Simulation summary

Q: What does revPBE give for a (0001)-oriented surface of omega-phase hafnium (16.2 Å thick layer)?
A: The DOS near E_F (about ±0.2 eV) is 0.719 states/eV per atom.